Simulation summary

Within r2SCAN, Sc6Al3GaN10 (#38) is found to have an energy of formation of -1.63 eV per atom.
Within PBE, a (11-20) film of Bi (about 12 Å thick, with In for the outermost Bi) is found to have a mean distance to the nearest neighbour of 3.087 Å, a height between the outermost atoms of 8.582 Å and a distance from a replaced site to the nearest atom of the rest of the film of 3.088 Å.
Na3AgLi4S4 (#215) was studied in SevenNet-0 (machine-learned potential), where its bulk modulus equals 38 GPa.
In experiments on bulk GaP (zinc-blende, F-43m), the band gap is 2.3 eV (indirect). Within PBEsol, the zinc-blende gallium(III) phosphide (110) surface (9.6 Å film) is found to have a calculated band gap of 0.85 eV.
Within PBEsol, N substituting for O (4-fold site) in HfO2 (Pbca) (1 in 32) is found to have a substitution energy of 5.48 eV.
the PbSi5 (110) surface (#12) (11.6 Å film) was studied in PBE, where its work function equals 4.92 eV.
the ordered Ga0.4Al0.6 (010) surface (#71) (4.1 Å film) was studied in PET-OMAD-S (machine-learned potential), where its surface energy equals 0.83 J/m².
Within LDA, CuSnS2 (#99) is found to have a density of states within about 0.2 eV of the Fermi level of 0.362 states/eV per atom and a mean Fermi velocity of 5.899 10⁵ m/s.
Within PET-MAD-S 1.6+D3(BJ) (machine-learned potential), a two-dimensional (2D) nanosheet of ordered InSe0.5S0.5 (#160) (3 layers) is found to have a cleavage energy of 0.30 J/m².
Within HSE06, a sheet of HfSSe (P3m1) (3 layers) is found to have a calculated smallest direct gap of 2.326 eV.
Within rev-vdW-DF2, a two-dimensional (2D) nanosheet of GST-124 (#160) (1 layer) (remark: doubtful) is found to have an electron affinity of 4.38 eV.
Within PBE, a two-dimensional (2D) nanosheet of ordered Hf0.5Ti0.5Te5 (#38) (1 layer) (remark: doubtful) is found to have a work function of 3.82 eV.
Experimentally, Nb (Im-3m) has a bulk modulus of 170 GPa (polycrystal, 293 K). body-centered cubic niobium metal was studied in r2SCAN, where its bulk modulus equals 177 GPa.
A two-dimensional (2D) nanosheet of antimonyl bromide (#129) (2 layers) was studied in HSE06, where its calculated smallest direct gap equals 3.113 eV.
Within r2SCAN, the (11-20) surface of O3-type NaCrS2 (R-3m) (7.1 Å film) is found to have a mean distance to the nearest neighbour of 2.436 Å, a distance between the film's outermost nuclei of 5.620 Å and a shortest distance between two atoms of 2.278 Å.
Within optB88-vdW, the point defect Sb_S (next to 3 Nb) in NbWS4 (#187) (6.25% Sb) is found to have a density of states within about 0.4 eV of the Fermi level of 0.364 states/eV per atom.
MgIn2HfO6 (#164) was studied in PBEsol, where its volume equals 12.6 Å³ per atom.
Within PBEsol, the point defect N_O (next to 1 Hf and 2 Sn) in HfSnO4 (#65) (1 in 16) is found to have a net spin moment of the cell of 1 μB.
In the lab, Si0.5Ge0.5 (alloy, amorphous) shows an optical gap of 1.45 eV (film, hydrogenated a-Si,Ge:H, about 50 at.% Ge, glow discharge, Tauc plot). zinc-blende Si0.5Ge0.5 was studied in PBE0@PBE, where its calculated band gap equals 1.70 eV.
Within r2SCAN, the TiPdSi2 (100) surface (#31) (3.9 Å film) is found to have a calculated band gap of 0.00 eV.
Within MACE-MPA-0 (machine-learned potential), GaB5Sb5As (#8) is found to have a longitudinal speed of sound in a polycrystal of 5.161 km/s, a transverse speed of sound in a polycrystal of 2.679 km/s and an elastic Debye temperature of 332.6 K.
The point defect V_Se^{0} (next to 2 Bi and 4 Sb) in a sheet of BiSb3Se3Te3 (20-atom cell) was studied in PBEsol (remark: doubtful), where its ionization potential equals 4.41 eV.
Within r2SCAN+D3(BJ), a two-dimensional (2D) nanosheet of 1T-SnSSe (1 layer) (remark: doubtful: it includes the strain energy of another functional's geometry) is found to have an energy of formation of -0.42 eV per atom.
the GdYGe2 (010) surface (#38) (4.3 Å film) was studied in LDA+U (remark: doubtful), where its density of states within about 0.2 eV of the Fermi level equals 0.855 states/eV per atom and its spin polarisation near the Fermi level equals -8.49 %.
YScAlN3 (#156) was studied in PBE, where its lattice constant a equals 3.209 Å and its lattice constant c equals 7.776 Å.
Within HSE06, the strontium cerium oxide (11-20) surface (#156) (3.9 Å film) is found to have a calculated band gap of 3.75 eV.
the AuCuIn2 (10-10) surface (#164) (3.6 Å film) was studied in AM05 (remark: doubtful: it includes the strain energy of another functional's geometry), where its surface energy equals 0.92 J/m².
Within WC, a neutral Mg vacancy (6-fold site) in Mg3H2Cl4 (I4/mmm) (36-atom cell) is found to have a net spin moment of the cell of 2 μB and a largest spin moment on one atom of 0.830 μB.
Measurements on SrCl2 (Fm-3m) find a formation enthalpy of -828.4 kJ/mol (298 K). Within BLYP, strontium dichloride (#58) (remark: doubtful: it includes the strain energy of another functional's geometry) is found to have an energy of formation of -2.61 eV per atom.
Within SevenNet-l3i5 (machine-learned potential), InGaNAs (#6) is found to have a shear modulus (Hill average) of 22.67 GPa, a Young's modulus (Hill average) of 61.20 GPa, a highest zone-centre vibration of the computed cell of 408.0 cm⁻¹, an energy of mixing from In2NAs and Ga2NAs in the Pmn21 structure of -1.096 meV/atom, a Poisson's ratio (Hill average) of 0.350 and a Vickers hardness (empirical estimate) of 3.423 GPa.
The point defect W_Ta in TaTi3Si4 (#47) (1 in 4) was studied in revTPSS, where its density of states within about 0.4 eV of the Fermi level equals 0.579 states/eV per atom.
Within revPBE+D3(BJ), the lonsdaleite-type elemental tin (0001) surface (11.4 Å film, hydrogen-capped) is found to have an electron affinity of 4.22 eV.